Computed values

* V_W–Vac_Se defect complex in free-standing monolayer 2H-WSe₂: hybrid DFT (HSE06) q at E_F = E_VBM + E_g/2 -1 e, maximum stable defect charge q_max 0.00 e, minimum stable charge state -1 e
* isolated nitrogen adatom on an unsupported 2H-MoS₂ monolayer: hybrid DFT (HSE06) q at E_F = E_VBM + E_g/2 0.00 e, maximum stable defect charge q_max 1 e, minimum stable charge state -1 e
* S-substitutional Ni in freestanding ML 2H-WS₂: r2SCAN+rVV10 q at E_F = E_VBM + E_g/2 0.00 e